Q: What does DFT-PBE give for Zn2SnGeO6 (space group R3)?
A: The conduction-band effective mass is 0.20 m0.

Q: What does vdW-DF2 give for Ba3TiO5 (space group I4/mcm) (-1% biaxial strain in the (110) plane) (remark: doubtful)?
A: The hole effective mass (harmonic mean over directions) is 1.317 m0.

Task: estimate the PBE+D3(BJ) result for Bi2Te3 (space group R-3m) (-2% biaxial strain in the (0001) plane).
Answer: hole effective mass (harmonic mean over directions) 0.068 m0, ΔE vs. the undeformed cell 5.486 meV per atom and average in-plane normal stress (+ tensile, − compressive) -1.337 GPa
Experimentally, unstrained Bi2Te3 (R-3m) has a hole mass of 0.2 m_e (300 K).

Task: estimate the DFT-PBE result for the scandium indium aluminum nitride Sc2InAlN4 (space group C2/m).
Answer: static relative permittivity 49